Calculated properties

Formula & Case & Theory & Mean length of the stretching bonds [Å] \\
\hline
α-cristobalite SiO2(101) with 4.9 single silanols per nm² & band of the O-H stretch of hydrogen-bonded OH bonded to Si (one mode per cell) at the reacting site before the step O-Ru(C5H5)* + H2O + H2O → O-Ru(OH)* + CpH + H2O (earlier: RuCp2 binds at O-H and loses Cp as CpH), 1.6 nm² cell & rev-vdW-DF2 & 0.990 \\